Simulation summary

2H-WS2:Zr (P63/mmc, [Zr] = 7.7×10²⁰ cm⁻³, 4.17% of W sites) (non-SOC calculation, bulk layered phase, ordered array of charge-neutral dopants, undoped lattice constants from r2SCAN+rVV10) was studied in TASK on r²SCAN+rVV10 geometries (remark: not checked against measurements; its carriers just fill a band of the ordered array, and might be free in a random alloy), where its energy of the conduction valley at 0.25 of the way from K to H relative to the band edge (undoped host) equals 0.022 eV and its change on doping in the energy of the conduction valley at 0.25 of the way from K to H relative to the band edge equals 0.042 eV.
2H-WS2 (P63/mmc) doped on the S site to Sb/(Sb + S) = 6.25% (2.3×10²¹ cm⁻³) (non-SOC calculation, bulk layered phase, ordered array of charge-neutral dopants, undoped lattice constants from r2SCAN+rVV10) was studied in HSE06 on r²SCAN+rVV10 geometries (remark: not checked against measurements; its carriers are neither clearly free nor bound), where its energy of the conduction valley at 0.25 of the way from K to H relative to the band edge (undoped host) equals 0.125 eV.
2H-WS2 (P63/mmc) with I on 1% of the S sites (3.7×10²⁰ cm⁻³) (bulk layered crystal, periodic array of neutral dopants, at the undoped r2SCAN+rVV10 lattice, no spin-orbit coupling) was studied in LAK on r²SCAN+rVV10 geometries (remark: not checked against measurements; its carriers are neither clearly free nor bound), where its energy of the conduction valley at 0.25 of the way from K to H relative to the band edge (undoped host) equals 0.163 eV.